formula	symmetry	case	functional	remark	surface energy [J m⁻²]
(0001) D024 TiPt3 surface	-	film thickness 4.5 Å	optB86b-vdW	doubtful: it includes the strain energy of another functional's geometry	2.09
(001) ScPtAl surface	No. 62	film thickness 15.0 Å	HSE12s+SOC	doubtful: it includes the strain energy of another functional's geometry	1.79